First-principles data

Zr3PtCu2Al3 (P-62m), (10-10) surface, 5.7 Å film by MACE-MPA-0 (machine-learned potential) → surface energy 1.93 J/m²
Y-Rh-Zn compound Y2RhZn6 (P-3m1, no. 164), (11-20) surface plane, 8.4 Å film by r2SCAN meta-GGA → calculated band gap 0.00 eV
magnesium indium oxide (Mg3In2O6) (R3m, no. 160), Pb(In) (5-fold site), 1 in 6 by HSE06 hybrid DFT (remark: doubtful: the cells may differ in a second way, such as a distortion that only some of them made, so their differences needn't come from the stated change) → calculated widest gap near the Fermi level 1.447 eV, net spin moment of the cell 0.500 μB, largest spin moment on one atom 0.117 μB
tantalum vanadium tungsten silicide (TaV2W2Si10) (I4/mmm, no. 139) by rMS-RPBEl → density of states within about 0.4 eV of the Fermi level 0.280 states/eV per atom
ordered InP0.8Sb0.2 (Imm2, no. 44), (1 0 0) surface plane, 8.5 Å film by DFT-LDA → electron affinity 4.05 eV
Pd-Pt-Al compound Pd2PtAl (P4/mmm, no. 123) by r2SCAN meta-GGA → bulk modulus 204 GPa
lithium bromide, film with its surfaces parallel to the (11-20) planes, about 8 Å thick, with Cl for the outermost Br by DFT (PBEsol) → electron affinity 1.93 eV
Ba-Ga compound BaGa5 (P6/mmm, no. 191), (10-10) surface plane, 7.9 Å film by r2SCAN+SOC → work function 4.06 eV
silver sulfide (Ag2S3) (Fdd2, no. 43), (1 0 0) surface plane, 15.0 Å film by mBEEF → electron affinity 4.40 eV
MgCu2SiS2TeSe (Cm) by r2SCAN meta-GGA → volume 21.4 Å³ per atom
Ag5Sn, (010) film, about 9 Å thick ({110} on the underlying cubic axes) by HSE06 hybrid DFT → calculated band gap 0.00 eV
chalcopyrite zinc silicon phosphide, Ru(Zn), 1 in 8 by DFT-LDA → calculated widest gap near the Fermi level 0.278 eV, calculated gap between filled and empty levels 0.000 eV; vs measured: undoped ZnSiP2 (chalcopyrite, I-42d): band gap = 2.17 eV
Sr-Mg-Ag compound SrMgAg, film with its surfaces parallel to the (100) planes, about 9 Å thick (on the ordered crystal's own axes) by HSE12+SOC → density of states within about 0.2 eV of the Fermi level 0.420 states/eV per atom
Ba2MgP2 (Cmc21) by DFT (PBEsol) → lowest optical phonon at the zone centre (negative if imaginary) 61.00 cm⁻¹
hafnium titanium carbide (HfTi2C) (Cmmm, no. 65), (1 0 0) surface plane, 4.6 Å film by r2SCAN meta-GGA → calculated band gap 0.00 eV
stannite Cu2ZnSiTe4 (I-42m, no. 121) by SCAN0 → calculated widest gap near the Fermi level 2.025 eV, calculated gap between filled and empty levels 2.025 eV; vs measured: band gap = 1.47 eV (stannite, 300 K, direct)
YLuSb2O8 (C2, no. 5) by r2SCAN meta-GGA → electron effective mass 0.39 electron masses
Ba-Mg-Au compound BaMg5Au2 (Immm, no. 71) by PET-OMAD-S (machine-learned potential) → lowest optical phonon at the zone centre (negative if imaginary) 63.46 cm⁻¹
Ca8Mg3Zn3 (Amm2) by r2SCAN meta-GGA → volume 30.2 Å³ per atom
Nb-W-Mo compound Nb3WMo2, film with its surfaces parallel to the (001) planes, about 14 Å thick ({110} on the underlying cubic axes), with Si for the outermost Mo by HSE06 hybrid DFT → density of states within about 0.2 eV of the Fermi level 0.575 states/eV per atom
Mg-Zn-Ga compound MgZnGa (P-6m2, no. 187) by PET-OMat-S (machine-learned potential) → bulk modulus 58 GPa
Hf-Co-Al compound HfCo3Al2 (P-3m1, no. 164), V(Co)[0] (next to 4 Al and 4 Hf), 36-atom cell, from the pure elements by BEEF-vdW (remark: doubtful: it includes the strain energy of another functional's geometry) → formation energy 0.73 eV
yttrium scandium sulfide (YScS3) (Cmcm, no. 63) by PET-OMat-S (machine-learned potential) → formation energy -2.01 eV per atom
AuAlS2 (Ibam), Cd substituting for Al, 1 in 8 by r2SCAN-L (remark: doubtful: it includes the strain energy of another functional's geometry) → substitution energy 2.13 eV